Formula; Symmetry; Theory; Optimally tuned short-range exact-exchange fraction [%]; WF spread Ω for the orbital used to tune the hybrid [Å²]
Ag2Hg2SiS5; C2; an optimally tuned hybrid (PBE-based); 24.2; 2.17